{"formula": "O-transfer step from adsorbed CHCHCHO to the Cu(111) surface, CHCHCHO* → CHCHCH* + O*", "xc": "RPBE//rev-vdW-DF2", "remark": "not checked against measurements", "surface reaction energy ΔE, each adsorbate in its own cell [eV]": 0.99}
{"formula": "copper cluster (5 atoms) on SiO2 (α-cristobalite, (101) surface, 4.9 Si-CH3 per nm²)", "case": "lowest in energy among the heaped or upright isomers", "xc": "r2SCAN+rVV10", "smallest Cu-Cu separation within the cluster [Å]": 2.29, "minimum distance to surface O atoms [Å]": 2.13, "total Bader charge of the cluster [e]": 0.04, "net spin magnetization of the cluster by Hirshfeld partitioning [μ_B]": 0.8, "cluster–support adhesion energy, E_adh (gas-phase cluster fixed in the adsorbed geometry as reference, positive for binding) [eV]": 1.30}